Calculated properties

Crystal & Space group & Functional & Theoretical band-gap energy [eV] \\
\hline
hexagonal Al6Ga2Fe & P-62m & HSE06 hybrid DFT & 0.0 \\